methylated amorphous SiO2 (a model of SiOCH), with 2.8 Si-CH3 and 1.4 OH per nm², reaction CF3C2H4SH → C3H4F3S* + H* (by S-H scission, opening one of the surface's Si-O bonds), 1.45 nm² cell, gas at 10 Pa by transition-state theory on rev-vdW-DF2//r2SCAN+rVV10 (remark: this method missed its lab check on sticking probabilities; one patch of a glass that a learned potential made; the product can fall back, so it assumes a further step that takes 1 s; the slab may have a lower form; with estimated vibrations) -> log10 of the net rate per site in s⁻¹, ignoring competing reactions (150 °C) -19.8, log10 of the net rate per site in s⁻¹, ignoring competing reactions (250 °C) -18.8, log10 of the net rate per site in s⁻¹, ignoring competing reactions (350 °C) -18.1, log10 of the net rate per site in s⁻¹, ignoring competing reactions (450 °C) -17.6